formula	space group	system	method	remark	average distance between the defect Si atom and 2 neighboring Si atoms (64-site supercell, single k-point) [Å]
diamond cubic Si	Fd-3m	interstitial Si, charge 0, Cs but nearly C2v symmetry	PBEsol at r2SCAN's lattice	the structure may be metastable in r2SCAN	2.382